r2SCAN meta-GGA predicts that the (110) facet of Heusler AlPd2Sc (outermost layer AlPd2Sc, subsurface AlPd2Sc) has a γ_surf of 1.37 J/m². r2SCAN meta-GGA gives the (111) facet of orthorhombic In5Y3 (Cmcm) (outermost layer In, subsurface In and Y) a γ_surf of 0.93 J/m². r2SCAN+rVV10 predicts that the (001) facet of tetragonal Cd2CuGaSe4 (I-42m) (outermost layer half a layer of Cd, subsurface 2 Se) has a γ_surf of 0.66 J/m². r2SCAN meta-GGA predicts that the (11-1) facet of monoclinic CeI4Sr (C2/c) (outermost layer half a layer of I, subsurface I) has a γ_surf of 0.27 J/m².